With finite-field PBEsol, we obtain for those unreacted N-H bonds that were held in place (6 per cell) around the step N-H* + SiMe3(NMe2) → N-SiMe3* + HNMe2 on amine-functionalized monoclinic HfO2(001) (3.8 bridging NH2 per nm², 3.8 bridging OH per nm²) (cell area 1.1 nm²) (remark: not checked against measurements; each bond is taken as a local mode) a combined infrared band strength of their stretches prior to the step, for polarisation normal to the surface of 13 km/mol.

With finite-field PBEsol, we obtain for those unreacted O-H bonds that were held in place (2 per cell) around the step O-SiMe3* + Si2Cl6 → O-Si(SiCl3)Cl2* + SiMe3Cl (earlier: SiMe3(NMe2) binds at O-H and loses NMe2 as HNMe2; SiCl3 = trichlorosilyl) on low-cristobalite SiO2(101) (single-silanol coverage: 4.9 nm⁻²) (cell area 1.6 nm²) (remark: not checked against measurements; each bond is taken as a local mode) a combined infrared band strength of their stretches prior to the step, for polarisation normal to the surface of 14 km/mol.

Calculations on those unreacted S-H bonds that were held in place (2 per cell) around the step S-H* + HfCl4 → S-HfCl3* + HCl on 2×1-reconstructed (100) face of germanium with each row consisting of identically oriented SH–Ge–Ge–H dimers (cell area 1.3 nm²) with finite-field PBEsol (remark: not checked against measurements; the product may have lower forms; each bond is taken as a local mode) yield a total infrared stretching intensity after the reaction step, polarised perpendicular to the surface of 1 km/mol.

Calculations on those unreacted Si-H bonds that were held in place (9 per cell) around the step GeH3* → GeH* + H2(g) (at two bonded surface atoms (Ge-GeH3 and Ge-H)) on otherwise H-covered Si(110) (1.3 nm² cell) with finite-field PBEsol (remark: not checked against measurements; each bond is taken as a local mode) yield a combined infrared band strength of their stretches prior to the step, for polarisation normal to the surface of 54 km/mol.

With finite-field PBEsol, we obtain for those unreacted O-H bonds that were held in place (6 per cell) around the step O-H* + MoO2Cl2 → O-MoO2Cl* + HCl on hydroxylated MgO(111), with 13.1 bridging OH per nm² (cell area 0.9 nm²) (remark: not checked against measurements; the product may have lower forms; each bond is taken as a local mode) a total infrared stretching intensity after the reaction step, polarised perpendicular to the surface of 49 km/mol.

Calculations on those unreacted O-H bonds that were held in place (2 per cell) around the step O-H* + HfCl4 → O-HfCl3* + HCl on hydroxylated monoclinic ZrO2(001), with 7.5 bridging OH per nm² (1.1 nm² cell) with finite-field PBEsol (remark: not checked against measurements; the product may have lower forms; each bond is taken as a local mode) yield a total infrared stretching intensity after the reaction step, polarised perpendicular to the surface of 5 km/mol.

Calculations on those unreacted O-H bonds that were held in place (19 per cell) around the step O-H* + SiH3(NSi2H6) → O-SiH3* + disilazane on hydroxylated alpha-Al2O3 (0001) carrying 15.3 × 10¹⁴ bridging OH/cm² (cell area 1.4 nm²) with finite-field PBEsol (remark: not checked against measurements; the product may have lower forms; each bond is taken as a local mode) yield a total infrared stretching intensity after the reaction step, polarised perpendicular to the surface of 112 km/mol.